Computed values

Crystal & System & Theory & Remark & Quadrupole coupling C_Q of ¹⁷O [MHz] \\
\hline
amorphous InGaZnO4 (cooled at 270 K/ps) & O atom (bonded to 1 In and 2 Ga; 2.64 Å from the defect) at an O vacancy holding one H (charge -1; as H on metal; the missing O was bonded to 2 In and 2 Ga; nearest metals Ga at 2.1 Å, In at 2.4 Å, Ga at 2.4 Å, In at 2.8 Å and In at 3.2 Å) & HSE06 on r²SCAN geometries & such values missed their lab check; a learned potential made the glass; it may ionize in a larger cell; metals trap two of the electrons, and in HSE06 such forms are almost never as stable as charge +1; includes a lasting rearrangement of the glass & 5.25 \\